Simulation summary

With PBEsol on HSE06 bands with spin–orbit coupling, we obtain for holes in zinc-blende AlAs (F-43m) a total density-of-states effective mass at room temperature of 0.91 m₀, a 300 K effective density of states of the band of 2.2 ×10¹⁹ per cm³, a modelled thermopower at room temperature for a carrier density of 1 × 10¹⁸ cm⁻³ of 420 uV/K, a calculated maximum power factor S²σ at room temperature of 17 μW/(cm K²), a high-frequency dielectric constant of 8.40 and a static dielectric constant of 10.4.
Calculations on hafnium carbodiimide (Pbcn) with DFT (r2SCAN) yield a Hf a-axis RMS displacement at 298 K of 0.068 Å, a square root of the b-axis mean-square displacement of Hf at 298 K of 0.088 Å, a u_rms of Hf along c at 298 K of 0.086 Å, a C a-axis RMS displacement at 298 K of 0.095 Å, a square root of the b-axis mean-square displacement of C at 298 K of 0.114 Å and a u_rms of C along c at 298 K of 0.109 Å.
With DFT (r2SCAN), we obtain for Ga8As7P (F-43m) (at 300 K) a lattice component of thermal conductivity (κ_l) of 35 W/m·K, an isotopically pure κ_ph of 35 W/m·K, a lattice thermal conductivity κ_L for 100 nm grains of 12 W/m·K, a lattice thermal diffusivity of 20 mm²/s, a C_V/V of 1.71 MJ/(m³ K) and a heat-capacity-weighted anharmonic linewidth-to-frequency ratio in percent of 0.53.
With DFT (r2SCAN), we obtain for RuAg₃Ca₂O₆ (C2/m) a mean on-site force constant Φ_ii of Ag of 130 N/m, a mean on-site force constant Φ_ii of Ca of 149 N/m, a mean on-site force constant Φ_ii of Ru of 498 N/m and a mean on-site force constant Φ_ii of O of 190 N/m.
With DFT (r2SCAN), we obtain for BaZr(BO3)2 (R-3c) a pressure coefficient dω/dp of the highest optical phonon of 7.2 cm-1/GPa, a mode Grüneisen parameter γ(ω_max) of 0.50, a lowest mode Grüneisen parameter γ_i, excluding modes below 50 cm-1 of -3.2 and a modulus of volume elasticity of 86 GPa.
Calculations on conduction electrons in La₄Te₃S₄ (C2/m) with r²SCAN with spin–orbit coupling yield a thermopower at 900 K for a doping level of 1e+18 cm⁻³ of -720 uV/K, a thermopower at 900 K for a doping level of 1e+19 cm⁻³ of -521 uV/K, a thermopower at 900 K for a doping level of 1e+20 cm⁻³ of -322 uV/K and a thermopower at 900 K for a doping level of 1e+21 cm⁻³ of -116 uV/K.
Calculations on InYGeS₄ (P2₁) with r²SCAN+rVV10 and r²SCAN (remark: signs depend on the cell's orientation) yield a piezoelectric coefficient e34 of 0.01 C/m² and a piezoelectric coefficient e36 of -0.14 C/m².
Calculations on holes in 1T-HfTe2 (P-3m1) with HSE06 with spin–orbit coupling yield a thermopower at 900 K for a doping level of 1e+18 cm⁻³ of -41 uV/K, a thermopower at 900 K for a doping level of 1e+19 cm⁻³ of -40 uV/K, a thermopower at 900 K for a doping level of 1e+20 cm⁻³ of -29 uV/K and a thermopower at 900 K for a doping level of 1e+21 cm⁻³ of 37 uV/K.